Calculated properties

Compound; Symmetry; System; Theory; Metastable (−/2−) thermodynamic transition level above the valence band edge [eV]; Metastable (−/2−) thermodynamic transition level below the conduction band edge [eV]
monoclinic ZrO2; P21/c; pair made of a chlorine substitutional on oxygen and a tantalum substitutional on zirconium (ClO–TaZr); HSE06 hybrid DFT; 4.99; 0.22
monoclinic HfO2; P21/c; Al on Hf's site next to Y on Hf's site; HSE06 hybrid DFT; 1.27; 4.41